DFT results

Ga3InAl2As2Sb4 in No. 5 / r²SCAN (remark: doubtful: the cell and its end members may not have kept one structure) / energy of mixing ΔE_mix (reference states: In3Ga3As2Sb4 and Al3Ga3As2Sb4, both in space group C222): 6.770 meV per atom